First-principles data

With HSE06, we obtain for O vacancy with added N near the amorphous HfO2/amorphous In2O3 interface (2.4 Å deep in a-In2O3, measured from interface 1) (remark: one site in one model) a net spin moment (charge state 0) of 1 μB, a length of the N atom's shortest bond, to In (charge state 0) of 2.16 Å, an intrinsic atomic orbital (IAO) charge of the N atom (charge state 0) of -0.72 e and a largest Hirshfeld spin of one atom, on N (charge state 0) of 0.70 μB.

With HSE06, we obtain for O vacancy with added S near the amorphous HfO2/amorphous In3GaZn2O8 interface (0.5 Å deep in a-In3GaZn2O8, measured from interface 1) (remark: one site in one model) a net spin moment (charge state +2) of 0.00 μB, a length of the S atom's shortest bond, to O (charge state +2) of 1.679 Å and an intrinsic atomic orbital (IAO) charge of the S atom (charge state +2) of 0.00 e.